Computed values

Q: What does DFT-HSE06 give for the point defect Fe_Si in zinc-blende SiC (3C polytype, charge +1, spin 1/2, about D2d symmetry, nucleus: Fe with 4 C at 1.89 to 1.90 Å, part of the defect and with the most spin) (remark: transition-metal guests' couplings missed their lab check; the ground state is unsure; may be spin-contaminated; the orbital term is left out, and may be large)?
A: The principal component of the ⁵⁷Fe hyperfine tensor (smallest in absolute value) is -27.6 MHz, the principal component of the ⁵⁷Fe hyperfine tensor (second largest in magnitude) is -27.6 MHz, the largest-magnitude principal value of the ⁵⁷Fe hyperfine tensor is 36.8 MHz and the core polarisation contribution to the ⁵⁷Fe Fermi contact coupling is -58.1 MHz.

Q: What does DFT-HSE06 give for Fe on Ga's site next to Ge on Ga's site in wurtzite GaN (P63mc) (charge 0, spin 2, about C1 symmetry, nucleus: Fe with 4 N at 2.02 to 2.10 Å, part of the defect and with the most spin) (remark: transition-metal guests' couplings missed their lab check; the orbital term is left out, and may be large)?
A: The principal component of the ⁵⁷Fe hyperfine tensor (smallest in absolute value) is -2.82 MHz, the principal component of the ⁵⁷Fe hyperfine tensor (second largest in magnitude) is -17.9 MHz, the largest-magnitude principal value of the ⁵⁷Fe hyperfine tensor is -21.7 MHz and the core polarisation contribution to the ⁵⁷Fe Fermi contact coupling is -29.5 MHz.